{"compound": "BiCrNbO6", "space_group": "Cmm2, orthorhombic", "method": "r2SCAN+U", "elastic constant (C44) [GPa]": 58.0, "elastic constant (C55) [GPa]": 97.5, "elastic constant (C66) [GPa]": 34.1}